Compound & Case & Functional & Remark & log10(A/s⁻¹) at 25 °C (ZPE term included in A) & lg k at 400 °C (rate constant k in s⁻¹, reactant molecule already beside the bond) & log10(A/s⁻¹) at 400 °C (ZPE term included in A) & lg k at 900 °C (rate constant k in s⁻¹, reactant molecule already beside the bond) & log10(A/s⁻¹) at 900 °C (ZPE term included in A) \\
\hline
amorphous SiO₂ containing one OH for every six silicon atoms (simulated as Si₃₆O₇₅H₆) & reaction Si-OH + HF → Si-F + H2O of one molecule with one Si-OH bond, cleavage of one 1.62 Å bond chosen for a low-lying transition state, between an attacked Si bonded to 4 O and a leaving O bonded to 1 H and 1 Si with a bond angle of 122° & transition-state theory on r²SCAN+rVV10 & not checked against measurements; the glass is a bond-switching model; the highest of 2 saddles; no tunnelling or back reaction & 12.1 & 5.2 & 12.0 & 8.0 & 11.9 \\